{"compound": "Ca2Ga4GePt3", "space_group": "P-4m2", "method": "r2SCAN", "optical dielectric constant (real part, 633 nm)": -11, "imaginary permittivity ε″ at 633 nm": 19}
{"compound": "Fe3Pd", "space_group": "P4/mmm", "method": "r2SCAN", "optical dielectric constant (real part, 633 nm)": -3.8, "imaginary permittivity ε″ at 633 nm": 17}
{"compound": "Cu9Ga2Ge", "space_group": "P4/mmm", "method": "r2SCAN", "optical dielectric constant (real part, 633 nm)": -18, "imaginary permittivity ε″ at 633 nm": 11}
{"compound": "Sc3PbB", "space_group": "Pm-3m", "method": "r2SCAN", "optical dielectric constant (real part, 633 nm)": 8.3, "imaginary permittivity ε″ at 633 nm": 19}
{"compound": "CaCoGa2", "space_group": "R-3m", "method": "r2SCAN", "optical dielectric constant (real part, 633 nm)": -9.3, "imaginary permittivity ε″ at 633 nm": 12}
{"compound": "AuHf5Ru4", "space_group": "P4/mmm", "method": "r2SCAN", "optical dielectric constant (real part, 633 nm)": 2.1, "imaginary permittivity ε″ at 633 nm": 19}
{"compound": "Pd4AuTe8", "space_group": "R-3m", "method": "r2SCAN+rVV10", "optical dielectric constant (real part, 633 nm)": -8.5, "imaginary permittivity ε″ at 633 nm": 16}
{"compound": "Ag5Au6Zn", "space_group": "Cmmm", "method": "r2SCAN", "optical dielectric constant (real part, 633 nm)": -16, "imaginary permittivity ε″ at 633 nm": 3.2}
{"compound": "AgAu5Sr6", "space_group": "Cmmm", "method": "r2SCAN", "optical dielectric constant (real part, 633 nm)": -2.4, "imaginary permittivity ε″ at 633 nm": 5.1}
{"compound": "AlRh2", "space_group": "Cmcm", "method": "r2SCAN", "optical dielectric constant (real part, 633 nm)": -10, "imaginary permittivity ε″ at 633 nm": 22}
{"compound": "La3Rh2Al9", "space_group": "Immm", "method": "r2SCAN", "optical dielectric constant (real part, 633 nm)": 0.75, "imaginary permittivity ε″ at 633 nm": 25}
{"compound": "MgNY3", "space_group": "Pm-3m", "method": "r2SCAN", "optical dielectric constant (real part, 633 nm)": 5.9, "imaginary permittivity ε″ at 633 nm": 14}
{"compound": "Pt2SrZr2", "space_group": "I4/mmm", "method": "r2SCAN", "optical dielectric constant (real part, 633 nm)": 3.9, "imaginary permittivity ε″ at 633 nm": 13}
{"compound": "ZrTaPd4", "space_group": "Cmmm", "method": "r2SCAN", "optical dielectric constant (real part, 633 nm)": 14, "imaginary permittivity ε″ at 633 nm": 11}
{"compound": "Al7Pd", "space_group": "Cmcm", "method": "r2SCAN", "optical dielectric constant (real part, 633 nm)": -44, "imaginary permittivity ε″ at 633 nm": 26}
{"compound": "LaNi2Ge", "space_group": "P63/mmc", "method": "r2SCAN", "optical dielectric constant (real part, 633 nm)": -2.9, "imaginary permittivity ε″ at 633 nm": 14}